DFT results

compound	symmetry	case	functional	calculated VBM–CBM gap [eV]
ordered Mg₀.₂₅Hg₀.₇₅Te₀.₂₅Se₀.₇₅	#8	-	evGW0@r2SCAN	0.55
ordered Ga₀.₂₅Sc₀.₂₅In₀.₅N	#8	-2% biaxial strain in the (100) plane	r2SCAN	1.66
VTiSi2C4	P3m1	-	BLYP	0.00
CaPtGeH	P4/nmm	-	r2SCAN	0.00